Calculated properties

| Crystal | Symmetry | System | Theory | Remark | Result | measured |
|---|---|---|---|---|---|---|
| AgGaSiSe4 | I-4 | evaluated at temperature T = 300 K | r2SCAN+rVV10 | - | wavenumber below which modes carry 50% of the heat in a polycrystal with 100 nm grains 35 cm-1; wavenumber below which modes carry 90% of the heat in a polycrystal with 100 nm grains 110 cm-1 | - |
| Al2Sn2S5 | Pna21 | - | r2SCAN | - | distance to the convex hull 0.0 meV atom⁻¹; E_coh per atom 4.09 eV atom⁻¹; theoretical density 3.44 g/cm3; SOC-corrected formation energy -0.923 eV atom⁻¹ | - |
| C8H12CoN2O4S | Pmc21 | - | r2SCAN+rVV10 | - | E_f -0.41 eV atom⁻¹ | - |
| AgAlTeSe | Cc | - | r2SCAN and r2SCAN+rVV10 | signs depend on the cell's orientation | clamped-ion electro-optic coefficient r42 -2.21 pm/V; clamped-ion electro-optic coefficient r51 2.09 pm/V; clamped-ion electro-optic coefficient r23 -2.13 pm/V; clamped-ion electro-optic coefficient r13 2.02 pm/V; clamped-ion electro-optic coefficient r53 0.93 pm/V; clamped-ion electro-optic coefficient r11 0.67 pm/V | - |
| AgZnAsO4 | I-4 | - | r2SCAN | - | percent expansion of the a axis for 1% volume expansion -0.03; percentage change in lattice constant c for a volume change of 1% 1.06 | - |
| La3Si2O8F | C2/c | evaluated at temperature T = 600 K | r2SCAN | - | a-axis lattice thermal conductivity of a single 100 nm grain 1.2 W m-1 K-1; b-axis lattice thermal conductivity of a single 100 nm grain 1.2 W m-1 K-1; κ_L along c in a single 100 nm grain 1.5 W m-1 K-1 | - |
| Zn2P2S7 | C2 | - | r2SCAN | - | powder SHG coefficient 16.1 pm/V; largest second-harmonic generation d coefficient for all-parallel polarisations 24.4 pm/V; Miller's rule coefficient Δ 0.201 pm/V | - |
| Sr2Ga2O5 | Pbca | - | HSE06 | - | high-frequency dielectric constant 3.21; refraction index 1.79; birefringence magnitude 0.009; normal-incidence reflectivity from ε_∞ 0.080; optical polarizability 13.0 Å³ per formula unit | - |
| BaSrF4 | I41/amd | - | r2SCAN | - | static relative permittivity 7.3 | - |
| ZrP2S6 | P42/m | - | r2SCAN | - | hole effective mass in the Fröhlich model 1.2 m0; Frohlich mass (electron) 0.84 m0 | - |
| Ag5Co2F12 | C2/m | - | r2SCAN+U | - | calculated bandgap energy 0.17 eV | - |
| alpha-MoSi2 | - | - | r2SCAN | - | coefficient of thermal expansion (CTE) in the a direction at 300 K 6.5 ppm/K; b-axis CTE at 300 K 6.5 ppm/K; c-axis CTE at 300 K 7.1 ppm/K | linear thermal expansion coefficient 8.25 10⁻⁶/K (tetragonal, in the basal plane, 293 to 1343 K), linear thermal expansion coefficient 9.4 10⁻⁶/K (along c) |